Simulation summary

Crystal  Case  Functional  Remark  Result
an O dangling bond (backed by one Si) near the interface of amorphous SiO2 on monolayer MoS2  2.4 Å into the amorphous SiO2 from interface 2  r²SCAN+rVV10  one site in one model; the same calculation in HSE06 missed its lab check  trap energy above the valence band of 1L MoS2, 0/-1 transition 0.23 eV
O vacancy near the interface of a-HfO2 on ML MoS2  at a depth of 4.3 Å in amorphous HfO2 from interface 2, 4-fold coordinated by Hf  HISS  one site in one model; one charge is only metastable; includes a wider rearrangement of the stack; not converged with the cell's size; a lower structure may be missing; the same calculation in HSE06 missed its lab check  trap energy above the valence band of 1L MoS2, +2/+1 transition 3.67 eV